According to GFN1-xTB (tight binding), SiGe in Amm2, #38 (under +4.5% shear between [100] and [001]) has a total energy per atom referenced to zero strain of 7.028 meV/atom and a shear stress component of 2.165 GPa.

At the HSE level, Cd$_2$In$_2$O$_5$ in R3m, #160 shows an effective mass of electrons of 0.20 m_0.

At the HSE level, PdIn in Pm-3m (-2% biaxial strain in the (111) plane) shows a wavenumber of the lowest-lying optical phonon at the Brillouin zone centre (negative if imaginary) of 122.4 cm⁻¹.

According to GGA-PBEsol, Ti$_2$Al$_2$CN in Imm2, #44 has an electronic density of states near the Fermi level (within about 0.2 eV) of 0.480 states/eV per atom, a Hill-averaged shear modulus G$_H$ of 95.26 GPa, an aggregate Young's modulus Y (VRH) of 239.0 GPa, an intraband plasma frequency ω$_p$ (isotropic average) of 3.649 eV, an orientation-averaged ρλ product of 14.93 10⁻¹⁶ Ω m² and a ν$_{VRH}$ of 0.255.